Simulation summary

r2SCAN predicts that an O vacancy holding one H (charge 0; as H on metal; the missing O was bonded to 2 In and 2 Ga; nearest metals Ga at 1.9 Å, Ga at 2.1 Å, In at 2.2 Å, In at 2.6 Å and Ga at 3.4 Å) in In-Ga-O in the amorphous phase (In:Ga at. ratio 2:1) (remark: not checked against measurements; a learned potential made the glass; it may ionize in a larger cell; this form is never the stable one in HSE06) has a standard deviation of the full EPR spectrum due to In, Ga and H hyperfine splittings of 460.8 mT, an RMS field spread σB of the whole In, Ga and H EPR hyperfine pattern about its center of gravity (largest single-nucleus contribution excluded) of 36.2 mT and a spin participation ratio (as a fraction of a cell of about 180 atoms) of 0.041.
r2SCAN gives an O vacancy holding one H (charge 0; as H on metal; the missing O was bonded to 4 Zn; nearest metals Zn at 1.7 Å, Zn at 2.0 Å, Zn at 2.3 Å, Zn at 2.7 Å and Zn at 3.2 Å) in Ga-Zn-O in the amorphous phase (Ga:Zn at. ratio 1:2) (remark: not checked against measurements; a learned potential made the glass; it may ionize in a larger cell; this form is never the stable one in HSE06) a standard deviation of the full EPR spectrum due to In, Ga and H hyperfine splittings of 109.0 mT, an RMS field spread σB of the whole In, Ga and H EPR hyperfine pattern about its center of gravity (largest single-nucleus contribution excluded) of 1.3 mT and a spin participation ratio (as a fraction of a cell of about 160 atoms) of 0.034.
HSE06 on r2SCAN geometries gives an O vacancy (charge +1; the missing O was bonded to 4 Zn; nearest metals Zn at 1.8 Å, Zn at 1.9 Å, Zn at 2.0 Å, Zn at 2.3 Å and Ga at 3.5 Å) in amorphous In-Ga-Zn-O (In:Ga:Zn = 1:1:4) (remark: not checked against measurements; a learned potential made the glass; this form is never the stable one in HSE06) a standard deviation of the full EPR spectrum due to In, Ga and H hyperfine splittings of 3.5 mT, an RMS field spread σB of the whole In, Ga and H EPR hyperfine pattern about its center of gravity (largest single-nucleus contribution excluded) of 1.6 mT and a spin participation ratio (as a fraction of a cell of about 160 atoms) of 0.072.
LAK on r2SCAN geometries gives an O vacancy (charge +1; the missing O was bonded to 2 In, 1 Ga and 1 Zn; nearest metals In at 2.1 Å, In at 2.2 Å, Ga at 2.4 Å, Zn at 2.5 Å and In at 3.2 Å) in amorphous InGaZnO4 (remark: not checked against measurements; a learned potential made the glass; this form is never the stable one in HSE06) a standard deviation of the full EPR spectrum due to In, Ga and H hyperfine splittings of 288.3 mT, an RMS field spread σB of the whole In, Ga and H EPR hyperfine pattern about its center of gravity (largest single-nucleus contribution excluded) of 137.0 mT and a spin participation ratio (as a fraction of a cell of about 170 atoms) of 0.057.
r2SCAN predicts that an O vacancy holding one H (charge 0; as H on metal; the missing O was bonded to 3 Ga; nearest metals Ga at 1.9 Å, Ga at 1.9 Å, Ga at 2.0 Å, Ga at 3.1 Å and Ga at 3.6 Å) in In-Ga-O in the amorphous phase (In:Ga at. ratio 1:5) (remark: not checked against measurements; a learned potential made the glass; this form is never the stable one in HSE06) has a standard deviation of the full EPR spectrum due to In, Ga and H hyperfine splittings of 154.7 mT, an RMS field spread σB of the whole In, Ga and H EPR hyperfine pattern about its center of gravity (largest single-nucleus contribution excluded) of 9.7 mT and a spin participation ratio (as a fraction of a cell of about 180 atoms) of 0.019.
LAK on r2SCAN geometries gives interstitial H (charge 0; as H on metal; nearest metals Zn at 1.7 Å, In at 2.2 Å, Zn at 2.3 Å, In at 2.6 Å and Zn at 2.9 Å) in In-Zn-O in the amorphous phase (In:Zn at. ratio 1:1) (remark: not checked against measurements; a learned potential made the glass; the structure isn't a minimum in HSE06; this form is never the stable one in HSE06) a standard deviation of the full EPR spectrum due to In, Ga and H hyperfine splittings of 21.7 mT, an RMS field spread σB of the whole In, Ga and H EPR hyperfine pattern about its center of gravity (largest single-nucleus contribution excluded) of 16.0 mT and a spin participation ratio (as a fraction of a cell of about 160 atoms) of 0.054.
r2SCAN gives interstitial H (charge 0; as H on metal; nearest metals Zn at 1.8 Å, Zn at 1.9 Å, Zn at 3.0 Å, Ga at 3.2 Å and Zn at 3.3 Å) in Ga-Zn-O in the amorphous phase (Ga:Zn at. ratio 1:1) (remark: not checked against measurements; a learned potential made the glass; the structure isn't a minimum in HSE06; this form is never the stable one in HSE06) a standard deviation of the full EPR spectrum due to In, Ga and H hyperfine splittings of 13.2 mT, an RMS field spread σB of the whole In, Ga and H EPR hyperfine pattern about its center of gravity (largest single-nucleus contribution excluded) of 1.2 mT and a spin participation ratio (as a fraction of a cell of about 160 atoms) of 0.053.
HSE06 on r2SCAN geometries gives an O vacancy (charge +1; the missing O was bonded to 4 In; nearest metals In at 1.7 Å, In at 2.4 Å, In at 2.5 Å, In at 2.8 Å and Zn at 3.6 Å) in In-Zn-O in the amorphous phase (In:Zn at. ratio 2:1) (remark: not checked against measurements; a learned potential made the glass; it may ionize in a larger cell; this form is never the stable one in HSE06) a standard deviation of the full EPR spectrum due to In, Ga and H hyperfine splittings of 402.1 mT, an RMS field spread σB of the whole In, Ga and H EPR hyperfine pattern about its center of gravity (largest single-nucleus contribution excluded) of 19.7 mT and a spin participation ratio (as a fraction of a cell of about 170 atoms) of 0.036.
r2SCAN gives an O vacancy (charge +1; the missing O was bonded to 3 Ga; nearest metals Ga at 1.8 Å, Ga at 2.4 Å, Ga at 2.8 Å, Ga at 2.9 Å and Ga at 3.1 Å) in amorphous In-Ga-Zn oxide (In:Ga:Zn = 1:4:1) (remark: not checked against measurements; a learned potential made the glass; this form is never the stable one in HSE06) a standard deviation of the full EPR spectrum due to In, Ga and H hyperfine splittings of 121.9 mT, an RMS field spread σB of the whole In, Ga and H EPR hyperfine pattern about its center of gravity (largest single-nucleus contribution excluded) of 9.1 mT and a spin participation ratio (as a fraction of a cell of about 170 atoms) of 0.023.
HSE06 on r2SCAN geometries gives an O vacancy (charge +1; the missing O was bonded to 1 In, 1 Ga and 1 Zn; nearest metals Ga at 1.9 Å, Zn at 2.1 Å, Zn at 2.6 Å, In at 3.0 Å and Ga at 3.7 Å) in amorphous In-Ga-Zn-O (In:Ga:Zn = 2:1:2) (remark: not checked against measurements; a learned potential made the glass; this form is never the stable one in HSE06) a standard deviation of the full EPR spectrum due to In, Ga and H hyperfine splittings of 67.7 mT, an RMS field spread σB of the whole In, Ga and H EPR hyperfine pattern about its center of gravity (largest single-nucleus contribution excluded) of 13.0 mT and a spin participation ratio (as a fraction of a cell of about 160 atoms) of 0.036.
r2SCAN predicts that an O vacancy (charge +1; the missing O was bonded to 2 In and 1 Ga; nearest metals Ga at 1.9 Å, In at 2.2 Å, In at 2.3 Å, Zn at 2.9 Å and In at 3.7 Å) in amorphous In-Ga-Zn oxide (In:Ga:Zn = 1:2:1) (remark: not checked against measurements; a learned potential made the glass; this form is never the stable one in HSE06) has a standard deviation of the full EPR spectrum due to In, Ga and H hyperfine splittings of 86.0 mT, an RMS field spread σB of the whole In, Ga and H EPR hyperfine pattern about its center of gravity (largest single-nucleus contribution excluded) of 56.4 mT and a spin participation ratio (as a fraction of a cell of about 170 atoms) of 0.049.
r2SCAN predicts that an O vacancy holding two H (charge +1; as H2; the missing O was bonded to 3 Ga; nearest metals Ga at 1.7 Å, Ga at 2.6 Å, Ga at 2.8 Å, Ga at 2.9 Å and Ga at 3.4 Å) in Ga-Zn-O in the amorphous phase (Ga:Zn at. ratio 5:1) (remark: not checked against measurements; a learned potential made the glass; this form is never the stable one in HSE06) has a standard deviation of the full EPR spectrum due to In, Ga and H hyperfine splittings of 161.5 mT, an RMS field spread σB of the whole In, Ga and H EPR hyperfine pattern about its center of gravity (largest single-nucleus contribution excluded) of 4.7 mT and a spin participation ratio (as a fraction of a cell of about 170 atoms) of 0.018.
LAK on r2SCAN geometries gives interstitial H (charge 0; as unbonded H; nearest metals Ga at 2.4 Å, Ga at 2.7 Å, Ga at 2.8 Å, Ga at 2.9 Å and Ga at 3.0 Å) in amorphous Ga₂O₃ (a-Ga₂O₃) (remark: not checked against measurements; a learned potential made the glass; this form is never the stable one in HSE06) a standard deviation of the full EPR spectrum due to In, Ga and H hyperfine splittings of 24.3 mT, an RMS field spread σB of the whole In, Ga and H EPR hyperfine pattern about its center of gravity (largest single-nucleus contribution excluded) of 2.8 mT and a spin participation ratio (as a fraction of a cell of about 180 atoms) of 0.015.
HSE06 on r2SCAN geometries predicts that an O vacancy (charge +1; the missing O was bonded to 2 In and 2 Ga; nearest metals In at 2.0 Å, In at 2.4 Å, Ga at 2.4 Å, Ga at 2.7 Å and Zn at 3.1 Å) in amorphous In-Ga-Zn-O (In:Ga:Zn = 2:3:1) (remark: not checked against measurements; a learned potential made the glass; it may ionize in a larger cell; this form is never the stable one in HSE06) has a standard deviation of the full EPR spectrum due to In, Ga and H hyperfine splittings of 352.1 mT, an RMS field spread σB of the whole In, Ga and H EPR hyperfine pattern about its center of gravity (largest single-nucleus contribution excluded) of 50.0 mT and a spin participation ratio (as a fraction of a cell of about 170 atoms) of 0.045.
LAK on r2SCAN geometries predicts that an O vacancy holding one H (charge 0; as H on metal; the missing O was bonded to 4 Zn; nearest metals Zn at 1.8 Å, Zn at 1.8 Å, Zn at 2.2 Å, Zn at 2.7 Å and Zn at 3.3 Å) in Ga-Zn-O in the amorphous phase (Ga:Zn at. ratio 1:5) (remark: not checked against measurements; a learned potential made the glass; it may ionize in a larger cell; this form is never the stable one in HSE06) has a standard deviation of the full EPR spectrum due to In, Ga and H hyperfine splittings of 4.0 mT, an RMS field spread σB of the whole In, Ga and H EPR hyperfine pattern about its center of gravity (largest single-nucleus contribution excluded) of 0.7 mT and a spin participation ratio (as a fraction of a cell of about 150 atoms) of 0.053.
r2SCAN predicts that an O vacancy holding one H (charge 0; as H on metal; the missing O was bonded to 3 Ga; nearest metals Ga at 1.8 Å, Ga at 1.8 Å, Ga at 2.0 Å, Ga at 3.5 Å and Zn at 3.5 Å) in amorphous In-Ga-Zn-O (In:Ga:Zn = 1:3:2) (remark: not checked against measurements; a learned potential made the glass; it may ionize in a larger cell; this form is never the stable one in HSE06) has a standard deviation of the full EPR spectrum due to In, Ga and H hyperfine splittings of 78.3 mT, an RMS field spread σB of the whole In, Ga and H EPR hyperfine pattern about its center of gravity (largest single-nucleus contribution excluded) of 49.9 mT and a spin participation ratio (as a fraction of a cell of about 170 atoms) of 0.054.
r2SCAN predicts that an O vacancy holding two H (charge +1; as two H on metals; the missing O was bonded to 1 In, 1 Ga and 2 Zn; nearest metals In at 1.8 Å, Zn at 2.2 Å, Zn at 2.2 Å, Ga at 2.3 Å and Zn at 3.5 Å) in amorphous In-Ga-Zn-O (In:Ga:Zn = 2:1:1) (remark: not checked against measurements; a learned potential made the glass; the structure isn't a minimum in HSE06; this form is never the stable one in HSE06) has a standard deviation of the full EPR spectrum due to In, Ga and H hyperfine splittings of 41.1 mT, an RMS field spread σB of the whole In, Ga and H EPR hyperfine pattern about its center of gravity (largest single-nucleus contribution excluded) of 12.6 mT and a spin participation ratio (as a fraction of a cell of about 170 atoms) of 0.066.
r2SCAN gives an O vacancy holding one H (charge 0; as H on metal; the missing O was bonded to 1 In, 1 Ga and 2 Zn; nearest metals Ga at 1.8 Å, Zn at 2.3 Å, In at 2.5 Å, Zn at 2.5 Å and Ga at 3.4 Å) in amorphous In-Ga-Zn-O (In:Ga:Zn = 1:1:2) (remark: not checked against measurements; a learned potential made the glass; this form is never the stable one in HSE06) a standard deviation of the full EPR spectrum due to In, Ga and H hyperfine splittings of 552.9 mT, an RMS field spread σB of the whole In, Ga and H EPR hyperfine pattern about its center of gravity (largest single-nucleus contribution excluded) of 14.8 mT and a spin participation ratio (as a fraction of a cell of about 160 atoms) of 0.039.
HSE06 on r2SCAN geometries predicts that an O vacancy (charge +1; the missing O was bonded to 4 In; nearest metals In at 1.7 Å, In at 2.2 Å, In at 2.3 Å, In at 2.4 Å and Zn at 3.7 Å) in amorphous In-Ga-Zn-O (In:Ga:Zn = 5:1:6) (remark: not checked against measurements; a learned potential made the glass; it may ionize in a larger cell; this form is never the stable one in HSE06) has a standard deviation of the full EPR spectrum due to In, Ga and H hyperfine splittings of 269.4 mT, an RMS field spread σB of the whole In, Ga and H EPR hyperfine pattern about its center of gravity (largest single-nucleus contribution excluded) of 85.6 mT and a spin participation ratio (as a fraction of a cell of about 160 atoms) of 0.087.
HSE06 on r2SCAN geometries predicts that an O vacancy holding one H (charge 0; as H on metal; the missing O was bonded to 2 Ga and 1 Zn; nearest metals Ga at 1.8 Å, Ga at 2.1 Å, Zn at 2.4 Å, Ga at 3.6 Å and Ga at 3.6 Å) in Ga-Zn-O in the amorphous phase (Ga:Zn at. ratio 2:1) (remark: not checked against measurements; a learned potential made the glass; it may ionize in a larger cell; this form is never the stable one in HSE06) has a standard deviation of the full EPR spectrum due to In, Ga and H hyperfine splittings of 154.8 mT, an RMS field spread σB of the whole In, Ga and H EPR hyperfine pattern about its center of gravity (largest single-nucleus contribution excluded) of 11.3 mT and a spin participation ratio (as a fraction of a cell of about 170 atoms) of 0.020.
r2SCAN predicts that an O vacancy (charge +1; the missing O was bonded to 2 In and 1 Ga; nearest metals Ga at 1.8 Å, In at 2.1 Å, In at 2.7 Å, In at 2.9 Å and In at 3.7 Å) in In-Ga-O in the amorphous phase (In:Ga at. ratio 3:1) (remark: not checked against measurements; a learned potential made the glass; this form is never the stable one in HSE06) has a standard deviation of the full EPR spectrum due to In, Ga and H hyperfine splittings of 79.3 mT, an RMS field spread σB of the whole In, Ga and H EPR hyperfine pattern about its center of gravity (largest single-nucleus contribution excluded) of 34.8 mT and a spin participation ratio (as a fraction of a cell of about 180 atoms) of 0.039.
LAK on r2SCAN geometries predicts that an O vacancy (charge +1; the missing O was bonded to 1 In and 3 Zn; nearest metals Zn at 1.7 Å, In at 1.8 Å, Zn at 2.2 Å, Zn at 2.7 Å and In at 3.2 Å) in In-Zn-O in the amorphous phase (In:Zn at. ratio 1:2) (remark: not checked against measurements; a learned potential made the glass; it may ionize in a larger cell; this form is never the stable one in HSE06) has a standard deviation of the full EPR spectrum due to In, Ga and H hyperfine splittings of 192.7 mT, an RMS field spread σB of the whole In, Ga and H EPR hyperfine pattern about its center of gravity (largest single-nucleus contribution excluded) of 18.9 mT and a spin participation ratio (as a fraction of a cell of about 160 atoms) of 0.074.
HSE06 on r2SCAN geometries gives an O vacancy (charge +1; the missing O was bonded to 4 In; nearest metals In at 2.0 Å, In at 2.3 Å, In at 2.4 Å, In at 2.6 Å and In at 3.7 Å) in amorphous In-Ga-Zn oxide (In:Ga:Zn = 5:1:3) (remark: not checked against measurements; a learned potential made the glass; it may ionize in a larger cell; this form is never the stable one in HSE06) a standard deviation of the full EPR spectrum due to In, Ga and H hyperfine splittings of 369.2 mT, an RMS field spread σB of the whole In, Ga and H EPR hyperfine pattern about its center of gravity (largest single-nucleus contribution excluded) of 24.3 mT and a spin participation ratio (as a fraction of a cell of about 170 atoms) of 0.035.
r2SCAN predicts that interstitial H (charge 0; as H on metal; nearest metals Zn at 1.7 Å, Zn at 1.8 Å, Zn at 2.8 Å, Zn at 2.9 Å and In at 2.9 Å) in amorphous In-Zn oxide (In:Zn = 1:3) (remark: not checked against measurements; a learned potential made the glass; the structure isn't a minimum in HSE06; this form is never the stable one in HSE06) has a standard deviation of the full EPR spectrum due to In, Ga and H hyperfine splittings of 14.5 mT, an RMS field spread σB of the whole In, Ga and H EPR hyperfine pattern about its center of gravity (largest single-nucleus contribution excluded) of 5.1 mT and a spin participation ratio (as a fraction of a cell of about 150 atoms) of 0.053.
HSE06 on r2SCAN geometries predicts that an O vacancy (charge +1; the missing O was bonded to 3 In; nearest metals In at 2.0 Å, In at 2.0 Å, In at 2.2 Å, Ga at 3.5 Å and Zn at 3.7 Å) in amorphous In-Ga-Zn oxide (In:Ga:Zn = 3:1:2) (remark: not checked against measurements; a learned potential made the glass; this form is never the stable one in HSE06) has a standard deviation of the full EPR spectrum due to In, Ga and H hyperfine splittings of 219.3 mT, an RMS field spread σB of the whole In, Ga and H EPR hyperfine pattern about its center of gravity (largest single-nucleus contribution excluded) of 97.2 mT and a spin participation ratio (as a fraction of a cell of about 170 atoms) of 0.069.
r2SCAN predicts that an O vacancy (charge +1; the missing O was bonded to 1 In, 2 Ga and 1 Zn; nearest metals Ga at 1.7 Å, Zn at 2.2 Å, In at 2.6 Å, Ga at 2.8 Å and Ga at 3.1 Å) in amorphous In-Ga-Zn-O (In:Ga:Zn = 1:3:6) (remark: not checked against measurements; a learned potential made the glass; this form is never the stable one in HSE06) has a standard deviation of the full EPR spectrum due to In, Ga and H hyperfine splittings of 91.9 mT, an RMS field spread σB of the whole In, Ga and H EPR hyperfine pattern about its center of gravity (largest single-nucleus contribution excluded) of 7.6 mT and a spin participation ratio (as a fraction of a cell of about 150 atoms) of 0.042.
HSE06 on r2SCAN geometries gives an O vacancy (charge +1) in amorphous In2O3 (remark: not checked against measurements; a learned potential made the glass; such forms are almost never the stable ones; most sites may ionize in a larger cell) a total In, Ga and H hyperfine broadening of the ESR signal (1σ), average of 6 sites of 292.5 mT, a total In, Ga and H hyperfine broadening of the ESR signal (1σ), lowest of 6 sites of 216.1 mT, a maximum standard deviation of the full EPR spectrum due to In, Ga and H hyperfine coupling among 6 sites of 386.5 mT and a 1σ spread over 6 sites in the rms width of the full EPR spectrum due to In, Ga and H hyperfine splittings of 71.3 mT.
HSE06 on r2SCAN geometries predicts that an O vacancy holding two H (charge +1; as H2; the missing O was bonded to 4 Ga; nearest metals Ga at 1.9 Å, Ga at 2.2 Å, Ga at 2.3 Å, Ga at 2.3 Å and Ga at 3.3 Å) in In-Ga-O in the amorphous phase (In:Ga at. ratio 1:2) (remark: not checked against measurements; a learned potential made the glass; this form is never the stable one in HSE06) has a standard deviation of the full EPR spectrum due to In, Ga and H hyperfine splittings of 71.6 mT, an RMS field spread σB of the whole In, Ga and H EPR hyperfine pattern about its center of gravity (largest single-nucleus contribution excluded) of 13.5 mT and a spin participation ratio (as a fraction of a cell of about 180 atoms) of 0.039.
HSE06 on r2SCAN geometries predicts that an O vacancy (charge +1; the missing O was bonded to 2 In, 1 Ga and 1 Zn; nearest metals In at 2.4 Å, In at 2.4 Å, Zn at 2.5 Å, Ga at 2.7 Å and Ga at 3.2 Å) in amorphous In-Ga-Zn oxide (In:Ga:Zn = 2:1:3) (remark: not checked against measurements; a learned potential made the glass; it may ionize in a larger cell; this form is never the stable one in HSE06) has a standard deviation of the full EPR spectrum due to In, Ga and H hyperfine splittings of 192.6 mT, an RMS field spread σB of the whole In, Ga and H EPR hyperfine pattern about its center of gravity (largest single-nucleus contribution excluded) of 38.7 mT and a spin participation ratio (as a fraction of a cell of about 160 atoms) of 0.054.
LAK on r2SCAN geometries predicts that interstitial H (charge 0; as H on metal; nearest metals Zn at 1.7 Å, In at 2.4 Å, Zn at 3.0 Å, In at 3.2 Å and Zn at 3.2 Å) in amorphous In-Ga-Zn-O (In:Ga:Zn = 4:2:3) (remark: not checked against measurements; a learned potential made the glass; the structure isn't a minimum in HSE06; this form is never the stable one in HSE06) has a standard deviation of the full EPR spectrum due to In, Ga and H hyperfine splittings of 20.1 mT, an RMS field spread σB of the whole In, Ga and H EPR hyperfine pattern about its center of gravity (largest single-nucleus contribution excluded) of 13.4 mT and a spin participation ratio (as a fraction of a cell of about 170 atoms) of 0.039.